Computed values

Al2Cu2Ni3 in C2/m by r²SCAN => C46 6.1 GPa
B4LaOs4 in P4_2/n by r²SCAN => C11 381 GPa, C12 204 GPa, C13 188 GPa, C33 488 GPa, C44 129 GPa, C66 133 GPa
orthorhombic AgCl2Cs by r²SCAN+rVV10 => C44 6.7 GPa, C55 12.6 GPa, C66 10.1 GPa
Si2Te2Zr5 in Cmce by r²SCAN => C11 158 GPa, C12 70.3 GPa, C13 64.7 GPa, C22 225 GPa, C23 55.9 GPa, C33 222 GPa
AuMgY in P-62m by r²SCAN => C11 103 GPa, C12 56.4 GPa, C13 69.3 GPa, C33 92.7 GPa, C44 41.1 GPa
In2La9Y in P4/mmm by r²SCAN => C11 48.2 GPa, C12 21.3 GPa, C13 23.6 GPa, C33 52.7 GPa, C44 23.8 GPa, C66 25.0 GPa
GaScZr in P6_3/mmc by r²SCAN => C11 155 GPa, C12 87.1 GPa, C13 45.8 GPa, C33 155 GPa, C44 60.8 GPa
BiS2 in C2/m by r²SCAN+rVV10 => C44 5.5 GPa, C55 9.3 GPa, C66 16.2 GPa, C15 -1.8 GPa, C25 1.1 GPa, C35 -7.7 GPa
Ga2P4Sr3 in C2/c by r²SCAN => C46 2.7 GPa
KNbSi2O7 in P4bm by r²SCAN => C11 267 GPa, C12 122 GPa, C13 50.5 GPa, C33 113 GPa, C44 46.1 GPa, C66 75.8 GPa
B4FeZr in Cmmm by r²SCAN => C44 191 GPa, C55 172 GPa, C66 229 GPa
C14H28Co3N6O20P4 in P-1 by r²SCAN+rVV10 => C44 9.3 GPa, C55 11.7 GPa, C66 16.1 GPa, C14 0.7 GPa, C15 7.8 GPa, C16 -0.7 GPa
Ce2(C3H2O6)3·6H2O in R32 by r²SCAN+rVV10 => C11 61.7 GPa, C12 39.7 GPa, C13 29.7 GPa, C33 41.8 GPa, C44 23.4 GPa, C14 -6.6 GPa
Ba4I4Sn in C2/m by r²SCAN+rVV10 => C11 17.7 GPa, C12 11.6 GPa, C13 4.0 GPa, C22 31.0 GPa, C23 3.6 GPa, C33 31.4 GPa
InSe6Y3 in Cmc2_1 by r²SCAN+rVV10 => C44 21.4 GPa, C55 23.1 GPa, C66 20.1 GPa
chalcopyrite-type Sb2SnZn by r²SCAN+rVV10 => C11 74.1 GPa, C12 38.5 GPa, C13 37.6 GPa, C33 75.2 GPa, C44 35.3 GPa, C66 35.8 GPa
Al2SnTe in I-42d by r²SCAN+rVV10 => C11 71.6 GPa, C12 37.7 GPa, C13 35.8 GPa, C33 73.1 GPa, C44 33.1 GPa, C66 35.2 GPa
CGeNbTi in P-6m2 by r²SCAN => C11 237 GPa, C12 156 GPa, C13 149 GPa, C33 274 GPa, C44 135 GPa
Ni2AgSi4 in R-3m by r²SCAN => C11 247 GPa, C12 113 GPa, C13 62.6 GPa, C33 273 GPa, C44 38.3 GPa, C14 0.5 GPa
Ir3NbTa2 in Imma by r²SCAN => C44 147 GPa, C55 132 GPa, C66 127 GPa
Hf2Pt3Zn in P4mm by r²SCAN => C11 235 GPa, C12 171 GPa, C13 128 GPa, C33 335 GPa, C44 63.0 GPa, C66 123 GPa
AuRhY2 in Amm2 by r²SCAN => C11 129 GPa, C12 86.7 GPa, C13 89.3 GPa, C22 114 GPa, C23 63.1 GPa, C33 155 GPa
AgGaScSn in Pmmm by r²SCAN => C11 146 GPa, C12 59.7 GPa, C13 55.6 GPa, C22 127 GPa, C23 63.3 GPa, C33 123 GPa
CuIrZr2 in P2_1/m by r²SCAN => C46 -0.2 GPa